Li₂ZnSnSe₂Te₂ (space group C2, No. 5) / r2SCAN (remark: without LO-TO splitting) / ω_max(Γ): 351 1/cm
CuAgHgI₄ (space group I4̄, No. 82) / r2SCAN / heat of formation: -0.44 eV/atom
Ti₂Os (space group P3̄m1, No. 164) / r2SCAN-L / cell volume per atom: 15.5 Å³/atom
Rb2ScInBr6 (space group R-3) / optPBE-vdW (remark: doubtful) / electron band mass: 1.59 m_e
Nb₂MoCo (space group P4/mmm, No. 123), +3.6% uniaxial strain along [001] / PBEsol / wavenumber of the lowest-lying optical phonon at the Brillouin zone centre (negative if imaginary): 109.4 1/cm
Ca₃Al₂As₄ (space group C2/c, No. 15), -1.2% biaxial strain in the (010) plane / HSE06 / cell volume per atom: 23.8 Å³/atom
NOF (space group P2₁2₁2₁, No. 19), at 4.5 GPa / LDA (remark: doubtful: the cells may differ in a second way, such as a distortion that only some of them made, so their differences needn't come from the stated change; without LO-TO splitting) / ω_max(Γ): 2003 1/cm
ordered MgSe₀.₁₂₅S₀.₁₂₅Te₀.₇₅ (space group Pm, No. 6) / r2SCAN / calculated bandgap: 3.07 eV